First-principles data

AM05 run on intermetallic Hf3ZrIr4Ni4 in Cm (remark: doubtful: it includes the strain energy of another functional's geometry) finished: energy of mixing from HfIrNi and ZrIrNi in the Cmcm structure = 0.507 meV/atom